| formula | symmetry | system | method | DOS within ~0.2 eV of E_F [states/eV per atom] |
|---|---|---|---|---|
| tetragonal HgPPt₅ | P4/mmm | +2.4% biaxial strain in the (001) plane | optB88-vdW | 0.581 |